First-principles data

At the r2SCAN level, AgAuTeS3 (P21/m) (remark: may be too low, without LO-TO splitting) shows a max. phonon frequency of 341 1/cm.